formula; functional; remark; result
R-3m CdCN2(01-12) on P42/n Ag4SiO4(111); r2SCAN+rVV10; -; "W_sep 0.787 J m⁻²; d_min (film–substrate) 2.13 angstrom; interfacial dipole -0.130 eV"
P4/nmm SnO(001) on P-3m1 HfS2(0001); r2SCAN+rVV10; -; "W_sep 0.259 J m⁻²; d_min (film–substrate) 3.61 angstrom; interfacial dipole -1.24 eV"
bilayer SiTe2; r2SCAN+rVV10; this method failed a lab check: work of separation; work of separation W_sep 0.297 J m⁻²
LaBi(100) on top of GeAsSe(001); r2SCAN+rVV10; this method failed a lab check: work of separation; W_sep 0.421 J m⁻²
P63mc CdS(11-20) on Fm-3m YN(100); r2SCAN+rVV10; -; "W_sep 0.727 J m⁻²; d_min (film–substrate) 2.42 angstrom; interfacial dipole 1.83 eV"
CaMg2N2(0001) on top of Y2Si2O7(010); r2SCAN+rVV10; -; "W_sep 1.30 J m⁻²; d_min (film–substrate) 2.02 angstrom; interfacial dipole 0.337 eV"
SrSe(100) on top of InPS4(100); r2SCAN+rVV10; -; "W_sep 0.215 J m⁻²; d_min (film–substrate) 3.19 angstrom; interfacial dipole -0.298 eV"
Ag(111) on top of GaSb(111)A; r2SCAN+rVV10; this method failed a lab check: work of separation; W_sep 1.17 J m⁻²
TiAl(110) on top of PtSi(011), lattice match 2; r2SCAN+rVV10; -; "W_sep 2.85 J m⁻²; d_min (film–substrate) 2.40 angstrom; ΔΦ (TiAl relative to PtSi) -0.904 eV"
PdTe(10-10) on top of NaN3(01-12); r2SCAN+rVV10; this method failed a lab check: work of separation; W_sep 0.255 J m⁻²
Sr2PdO3(001) on top of Si(110); r2SCAN+rVV10; -; "W_sep 1.08 J m⁻²; d_min (film–substrate) 1.62 angstrom; interfacial dipole -2.46 eV"
ZrNi3(0001) on top of PbSe(111); r2SCAN+rVV10; this method failed a lab check: work of separation; W_sep 1.74 J m⁻²